DFT results

C$_{2}$H$_{6}$BaN$_{8}$O$_{4}$ (space group C2/c, #15), neutral vacancy on the O sublattice, Wyckoff position 8f (0.01, 0.25, 0.57), in the O-rich limit by r2SCAN+rVV10 -> energy of formation with atoms fixed at their unrelaxed positions 6.56 eV, ΔM$_{net}$ 0.0 μB
LaRhSi$_{2}$ (space group Cmcm, #63), neutral vacancy on the Si sublattice, 4c site (0, 0.46, 0.25), under Si-rich conditions by r2SCAN meta-GGA -> energy of formation with atoms fixed at their unrelaxed positions 2.05 eV, ΔM$_{net}$ 0.0 μB